Calculated properties

Formula  Symmetry  System  Theory  Result
La3ScO6  No. 6  on the lattice of La3YO6  DFT (r2SCAN)  theoretical Eg^dir 4.150 eV
Na2H2OSe  Pm  at 12 GPa  HSEsol  theoretical band gap 3.3 eV
BaPbZr2O6  No. 38  -  PBE0@PBE  theoretical Eg^dir 5.905 eV
Cu2SnS3  Cc  -1% biaxial strain in the (001) plane  DFT (PBE)  longest Sn–X distance (X = first-shell neighbor) 2.545 angstrom; strain perpendicular to the (001) plane 0.743 %